Computed values

1. oxidation by the HO2⁻ anion in water of the Si-Ge bond in a Si(OSiH3)(GeH3)2-GeH3 cluster representing SiGe with a native oxide layer, explicit solvation by 3 extra waters, 1 molar etchant, oxidation in more than one elementary step: B3LYP-D4/C-PCM (remark: this method missed its lab check; rough, as its top isn't a saddle; ωB97M-V's barriers for Ge and SiGe are far above those from measured etch rates) rise in G at 25 °C evaluated between the same two points as the ωB97M-V barrier 25.0 kJ/mol